First-principles data

At the r²SCAN+rVV10//rev-vdW-DF2 level, SiH4(a) → SiH3(a) + H(a) on the Mo(110) surface with a preadsorbed chlorine density of 8.9 atoms/nm² (1.12 nm² cell) (remark: the same calculation in rev-vdW-DF2 missed its lab check on clean surfaces' barriers; the layer rearranges into a higher form than its reference, and a lower one may exist; the barrier may be far too high, as the top wasn't joined to the reactant; getting through the layer probably has a higher barrier; no saddle, as the path falls straight to the products) shows an energy of the highest point on the proposed reaction path with respect to the isolated adsorbed products of 0.36 eV and a barrier along the proposed path, relative to the gas-phase reactant of 0.03 eV.